Computed values

- LuSr23Ba8O32 (P4/mmm, No. 123): r²SCAN ΔHf -2.9 eV per atom
- CrVO4-type thallic phosphate: r2SCAN+rVV10 ΔHf -1.8 eV per atom
- IrFe3Zr2 (R-3m, No. 166): r²SCAN ΔHf -0.4 eV per atom
- Ga2InAg3S6 (I-4, No. 82): HSE06+D3 ΔHf -0.6 eV per atom
- Al5Pt3Y2 (Ibam, No. 72): r²SCAN ΔHf -1.1 eV per atom
- aragonite-type strontium carbonate: r²SCAN ΔHf -2.5 eV per atom [expt.: formation enthalpy -2.5291 eV/atom (298 K)]
- Ta2Ca3O8 (I4_1/a, No. 88): HSE06 ΔHf -3.1 eV per atom
- Sn2Cd4Sr (Cmmm, No. 65): r²SCAN ΔHf -0.2 eV per atom
- EuCa3O4 (P4/mmm, No. 123): r2SCAN+rVV10 ΔHf -3.2 eV per atom
- orthorhombic SiS2 (Ibam): HSE06+D3 ΔHf -0.7 eV per atom [expt.: formation enthalpy -250.6 kJ/mol (298 K)]
- Mo2VC2 (P-3m1, No. 164), spin polarisation off: r²SCAN ΔHf -0.3 eV per atom
- W16YbBa7O48 (Cm, No. 8): r2SCAN+U ΔHf -2.5 eV per atom
- ferroelectric orthorhombic zirconium oxide: HSEsol ΔHf -3.7 eV per atom [expt.: ZrO2 (phase not stated): formation enthalpy -1097.5 kJ/mol (298 K)]
- RuRh3Sr8O16 (I-4, No. 82): r²SCAN ΔHf -2.3 eV per atom
- CuZrGeAs (P4/nmm, No. 129): r²SCAN ΔHf -0.7 eV per atom
- geikielite (magnesium metatitanate), spin polarisation off: r2SCAN+rVV10 ΔHf -3.3 eV per atom [expt.: MgTiO3 (R-3): formation enthalpy -1576.2 kJ/mol]